gas-phase dissociative ionization e⁻ + Zr(SiMe3)Cl3 → Zr(SiMe3)Cl2⁺ (rearranged) + Cl + 2 e⁻ / r2SCAN-D4//ωB97X-D3(BJ) (remark: not checked against measurements) / thermodynamic threshold energy at 0 K 11.40 eV
amorphous In-Ga-Zn oxide (In:Ga:Zn = 3:2:1), In atom (with a share of the trapped electrons; neighbours O at 2.22, 2.24, 2.26, 2.27, 2.30 and 2.58 Å; nearest metal In at 2.89 Å; 4.71 Å from the defect) at interstitial H (charge -1; as a hydroxyl; nearest metals Zn at 2.3 Å, In at 2.5 Å, Ga at 2.6 Å, In at 2.8 Å and In at 3.4 Å) / r2SCAN ΔSCF (remark: not checked against measurements; a learned potential made the glass; it may ionize in a larger cell; metals trap two of the electrons, and in HSE06 such forms are almost never as stable as charge +1; without the cell's charged background, about 0.2 eV higher per unit of positive charge) / In 3d core-level shift (CLS) from the mean In binding energy in the pristine film -0.17 eV